GGA-PBE run on calcite-type InBO3 finished: shear modulus = 68 GPa, Young's modulus = 176 GPa
r²SCAN run on YNaS2 (R-3m) finished: shear modulus = 33 GPa, Young's modulus = 82 GPa
r²SCAN run on LiKSe (P4/nmm) finished: shear modulus = 16 GPa, Young's modulus = 41 GPa
r²SCAN run on C15 HfCo2 (Fd-3m) finished: shear modulus = 90 GPa, Young's modulus = 232 GPa